DFT results

Q: What does rev-vdW-DF2 give for the band of the Si-O stretch of OH bonded to Si (mixed with the motion of the slab's own bonds; 5 modes per cell) at the reacting site after the step O-HfCl3* + Me2NNH2 → O-HfCl2(NHNMe2)* + HCl (earlier: HfCl4 binds at O-H and loses Cl as HCl) on α-cristobalite SiO2(101) surface with 4.9 single silanol groups per nm² (cell area 1.6 nm²) (remark: the product may have lower forms)?
A: The average bond length for the stretching mode is 1.638 Å.